Simulation summary

compound; space group; system; method; result
Pb7S2Se2Te3; P-1; -; HSE06 hybrid DFT; "a-axis length 4.410 angstrom; unit-cell parameter b 9.960 angstrom; c-axis lattice parameter 10.83 angstrom; D_calc 7.929 g/cm³; average nearest-neighbor distance 3.048 angstrom; minimum interatomic distance 2.983 angstrom"
In4SeS3; -; 2D sheet; rSCAN; hole effective mass (harmonic mean over directions) 3.909 m_e